DFT results

| Compound | Space group | System | Method | Remark | Result |
|---|---|---|---|---|---|
| delta-AuSn | P6₃/mmc | biaxially strained by +1% in the (0001) plane | CHGNet 0.3.0 (machine-learned potential) | - | strain energy 0.627 meV per atom; average in-plane stress (tensile positive) 0.433 GPa |
| CsZnP | P-6m2 | -2.4% [1-100] uniaxial strain, lateral dimensions fixed | r2SCAN | - | strain energy 5.290 meV per atom; σ (uniaxial, tension positive) -2.551 GPa |
| InHfTi₂N₄ | P2/m | +4.5% shear deformation between [001] and [010] | CHGNet 0.3.0 (machine-learned potential) | - | strain energy 2.388 meV per atom; τ 1.612 GPa |
| InGaZnO4 | R3m | +1.5% shear strain between [11-20] and [1-100] | PET-OMat-S (machine-learned potential) | - | strain energy 0.507 meV per atom; τ 0.858 GPa |
| TaW₃C₂N₂ | Cm | +1.6% [001] uniaxial strain, lateral dimensions fixed | PET-MAD-S 1.6 (machine-learned potential) | - | strain energy 4.431 meV per atom; σ (uniaxial, tension positive) 8.399 GPa |
| Se | C2221 | -0.5% uniaxial strain along [100] | r²SCAN+D3(BJ) | doubtful: it relaxed to a cell whose proportions differ from the given one's by over 8% | strain energy 0.261 meV per atom; σ (uniaxial, tension positive) -0.211 GPa |
| MgCuAgZn₆ | Cm | biaxially strained by +1.5% in the (010) plane | PBEsol | doubtful | strain energy 2.605 meV per atom |
| calcium orthostannate | Pbam | under biaxial strain of +3% in the (100) plane, other dimensions fixed | rigid-ion Morse (force field) | - | strain energy 20.70 meV per atom; average in-plane stress (tensile positive) 7.740 GPa |
| niobium tetratelluride | P4/mcc | biaxially strained by -0.75% in the (100) plane | MACE-MPA-0 (machine-learned potential) | - | strain energy 0.923 meV per atom; average in-plane stress (tensile positive) -0.677 GPa |
| CsKUBr₆ | F-43m | biaxially strained by +1% in the (111) plane | SevenNet-l3i5 (machine-learned potential) | - | strain energy 0.388 meV per atom; average in-plane stress (tensile positive) 0.163 GPa |
| Co₄PdCu | P-6 | uniaxial strain ∥ [11-20]: -0.8% | SevenNet-l3i5 (machine-learned potential) | - | strain energy 0.362 meV per atom; σ (uniaxial, tension positive) -1.206 GPa |
| BaSrAgBi | F-43m | +1% biaxial strain in the (111) plane | r2SCAN | - | strain energy 1.053 meV per atom; average in-plane stress (tensile positive) 0.559 GPa |
| β-Y₂NCl₃ | - | +2.4% [010] uniaxial strain, lateral dimensions fixed | PET-OMAD-S (machine-learned potential) | - | strain energy 3.705 meV per atom; σ (uniaxial, tension positive) 2.175 GPa |
| Nb₅Ir₄Pd | P4/mmm | uniaxial strain ∥ [001]: +1% | MACE-MPA-0 (machine-learned potential) | - | strain energy 1.537 meV per atom; σ (uniaxial, tension positive) 3.009 GPa |
| GaInAl₂N₄ | C2/m | uniaxial strain ∥ [001]: +0.75% | PBEsol | - | strain energy 0.555 meV per atom; σ (uniaxial, tension positive) 2.520 GPa |
| YSc₂Pd₃ | P4/mmm | biaxially strained by -1.6% in the (001) plane | PET-MAD-S 1.6 (machine-learned potential) | - | strain energy 4.450 meV per atom; average in-plane stress (tensile positive) -2.353 GPa |
| Sr₂Rh₄NiP₃ | P-4m2 | biaxially strained by +2% in the (100) plane | SevenNet-0 (machine-learned potential) | - | strain energy 4.627 meV per atom; average in-plane stress (tensile positive) 2.075 GPa |
| Li2PtH6 | Fm-3m | -2% uniaxial strain along [110] | PBEsol | - | strain energy 0.853 meV per atom; σ (uniaxial, tension positive) -1.458 GPa |
| SrTa₄O₁₁ | P6₃22 | uniaxial strain ∥ [1-100]: -1% | MACE-MPA-0 (machine-learned potential) | - | strain energy 0.368 meV per atom; σ (uniaxial, tension positive) -0.892 GPa |
| Pb6Cd4Se4TeS5 | Pm | -1.5% uniaxial strain along [100] | PBEsol | - | strain energy 1.104 meV per atom; σ (uniaxial, tension positive) -0.891 GPa |
| W₃CrB₄ | Imm2 | uniaxial strain ∥ [100]: +0.75% | MACE-MPA-0 (machine-learned potential) | - | strain energy 0.739 meV per atom; σ (uniaxial, tension positive) 3.147 GPa |
| BaPbSn₂O₆ | Pmm2 | biaxially strained by -4.5% in the (010) plane | PBEsol | - | strain energy 62.36 meV per atom; average in-plane stress (tensile positive) -17.30 GPa |
| Nb2TaSiGe5 | C2 | -1.2% biaxial strain in the (001) plane | PBEsol | - | strain energy 5.423 meV per atom; average in-plane stress (tensile positive) -4.749 GPa |
| C10H8N6 | P21/c | +1.12% shear strain between [100] and [010] | PET-MAD-S 1.6+D3(BJ) (machine-learned potential) | - | strain energy 0.028 meV per atom; τ 0.086 GPa |